Computed values

## hexagonal manganese palladium germanide MnPd₃Ge₂ (P6̄2m)
r2SCAN results
theoretical bandgap energy: 0.00 eV

## ZnGaAsS (R3m), neutral Zn vacancy, Zn-rich
r²SCAN+rVV10 results
formation energy E_f: 2.79 eV

## monoclinic zinc chromium hafnium fluoride Zn₇CrHf₈F₄₈ (C2/m)
PBE0 results
ρ_calc: 4.51 g/cm3
ΔE vs. competing phases: 1 meV per atom

## Tl2HgSnSe4 (I-42m), neutral Se vacancy
r²SCAN+rVV10 results
net moment change per monovacancy (ΔM_vac): 0.00 μB